The O_P defect (site 3 of 6) in Ga3AlP3As in Pmm2, orthorhombic (1 of 12 replaced) was studied in HSE06, where its energy of substitution equals 0.1 eV.
Within PBEsol, the Zn_Au defect (site 3 of 3) in Ca2Au4Ga3Sn in C222, orthorhombic (1 of 12 replaced) (remark: doubtful) is found to have an energy of substitution of 0.7 eV.
P substituting for Se (site 4 of 4) in Pb5Sn2Se7 in C2/m (1 in 14) was studied in HSE06, where its energy of substitution equals 1.8 eV.
The N_C defect (next to 5 Nb and 1 Ti) in TiNb2WC2 in Pm, monoclinic (1 of 8 replaced) was studied in r2SCAN+D3(BJ) (remark: doubtful: it includes the strain energy of another functional's geometry), where its energy of substitution equals -1.7 eV.
Si substituting for As (site 2 of 3) in In5PAs3Sb in C2 (1 in 9) was studied in PBEsol, where its energy of substitution equals 1.4 eV.
Within PBEsol, Ga substituting for Al in Y3CuAl3Si2 in P31m (1 in 9) is found to have an energy of substitution of 0.0 eV.
The Ge_Si defect in HfNi2Si2 in I4/mmm, tetragonal (1 of 18 replaced) was studied in AM05 (remark: doubtful: it includes the strain energy of another functional's geometry), where its energy of substitution equals 0.8 eV.
The Zr_Y defect in YSc4Hf in Amm2, orthorhombic (1 of 6 replaced) was studied in r2SCAN, where its energy of substitution equals -0.1 eV.
Within mBEEF, the Pt_Lu defect in fergusonite LuNbO4 (1 of 4 replaced) (remark: doubtful: it includes the strain energy of another functional's geometry) is found to have an energy of substitution of 11.5 eV.
Within LDA, the Al_Ti defect in Ag2Cu2TiS4 in I-42m, tetragonal (1 of 4 replaced) (remark: doubtful: it includes the strain energy of another functional's geometry) is found to have an energy of substitution of 2.7 eV.
The Sb_Pb defect in Cs2PbCrCl6 in I4/m, tetragonal (1 of 4 replaced) was studied in HSE06 (remark: doubtful: it includes the strain energy of another functional's geometry), where its energy of substitution equals 2.5 eV.
Within PET-OMat-S+D3(BJ) (machine-learned potential), Ti substituting for Sn in HfSnS4 in C2/m (1 in 6) is found to have an energy of substitution of -2.5 eV.
Nb substituting for Ti in TiTaSn4 in I4/mcm (1 in 4) was studied in HSE06, where its energy of substitution equals 0.5 eV.
The Ag_Pb defect (5-fold site) in Pb3CdS4 in Imm2, orthorhombic (1 of 9 replaced) was studied in LDA, where its energy of substitution equals 1.3 eV.
Within r2SCAN, the Sb_Rh defect in B2 RhIn (1 of 16 replaced) is found to have an energy of substitution of 3.6 eV.
As substituting for N in Co3N in P6322 (1 in 6) was studied in MACE-MPA-0 (machine-learned potential), where its energy of substitution equals 1.4 eV.
Within PBEsol, Al substituting for Si in CaMnRuSi2 in I-4m2 (1 in 10) is found to have an energy of substitution of 1.3 eV.
The Ag_Pb defect (next to 1 S and 5 Se) in ordered PbSe0.5S0.5 in P4/nmm, tetragonal (1 of 16 replaced) was studied in HSE06 (remark: doubtful), where its energy of substitution equals 1.5 eV.
The Te_Cl defect (next to 6 Cs) in Cs3Ag2Cl3Br2 in Fmmm, orthorhombic (1 of 9 replaced) was studied in r2SCAN, where its energy of substitution equals 3.3 eV.
Within r2SCAN+rVV10+SOC, the Pb_Cu defect (site 1 of 2) in Cu4Ga3AlO8 in P2/m, monoclinic (1 of 8 replaced) (remark: doubtful: it includes the strain energy of another functional's geometry) is found to have an energy of substitution of 1.4 eV.
Sn substituting for Mo in A15 Mo3Al in Pm-3n (1 in 24) was studied in SG4 (remark: doubtful: it includes the strain energy of another functional's geometry), where its energy of substitution equals 2.0 eV.
W substituting for Mn in MnAl12 in Im-3 (1 in 4) was studied in PBEsol, where its energy of substitution equals 0.3 eV.
Within BEEF-vdW, the Pb_In defect (next to 3 Cu, 3 In and 8 Ni) in Ni5Cu3In4 in P3m1, trigonal (1 of 12 replaced) (remark: doubtful: it includes the strain energy of another functional's geometry) is found to have an energy of substitution of 1.0 eV.
The Bi_In defect in In2Si2O7 in Fd-3m, cubic (1 of 8 replaced) was studied in r2SCAN+rVV10, where its energy of substitution equals 2.3 eV.